DFT results

Within DFT-PBE, the (001) surface plane of MoW2Si4Ge2 [C2] (thickness t = 20.1 Å) is found to have a surface energy of 1.4 J/m².